Computed values

At the DFT-r2SCAN level, Mg3NiF8 (P2/m) (remark: doubtful) shows a computed largest energy gap near the Fermi level of 3.319 eV. At the DFT-PBE level, neutral antisite iridium on the aluminum sublattice in B2 IrAl (No. 221) (calculated in a cell of 32 atoms) shows a density of states N(E) averaged over approximately EF ± 0.4 eV of 0.360 states/eV per atom.